compound & system & theory & remark & harmonic frequency ω [cm^-1] & harmonic frequency ω of the deuterated analog (D for H) [cm^-1] \\
\hline
hydroxylated α-cristobalite SiO2(101) (single silanols, 4.9 OH/nm²) & band of the O-H stretch of OH bonded to B and Hf (mixed with the O-H stretch of weakly hydrogen-bonded OH bonded to Si; one mode per cell) at the reacting site after the step B-O-H* + HfCl4 → B-O-HfCl3* + HCl (earlier: BCl3 binds at O-H and loses Cl as HCl, then H2O replaces the grafted group's Cl with OH, releasing HCl (twice)), simulation cell of 1.6 nm² & r²SCAN+rVV10 & such values missed their lab check in r2SCAN+rVV10; the product may have lower forms & 3767 & 2744 \\